Computed values

Calculations on V_O near an interface of the La-doped HfO$_2$/SiO$_2$/Si(001) stack (4.8 Å into the amorphous HfO2 from interface 2, the first interface of SiO2 with HfO2, total charge 0, reaction: the O vacancy + H2 → 2 H on its cations) with DFT (r2SCAN) (remark: one path at one site in one model; the reactants have a lower arrangement; not checked against measurements) yield an energy of the initial state relative to the neutral site alone and H2 in the gas of 0.05 eV.